Computed values

1T-PtSe2 [P-3m1], +0.75% biaxial strain in the (0001) plane by rev-vdW-DF2 → lowest zone-centre optic mode frequency (negative when imaginary) 156.5 1/cm
alpha-CF4, at 2 GPa by LDA → computed bandgap energy 9.43 eV
hexagonal GdZn5 [P6/mmm] by PBEsol → computed bandgap energy 0.00 eV
monoclinic BiO3Sr [C2/m] by TASK → optical absorption threshold at 10 per micron 1.569 eV, optical reflectivity at a wavelength of 589 nm 24.92 %, refractive index n (λ = 589 nm) 1.314, extinction coefficient at 589 nm 1.283, refractive index n (λ = 193 nm) 1.954, extinction coefficient at 193 nm 0.675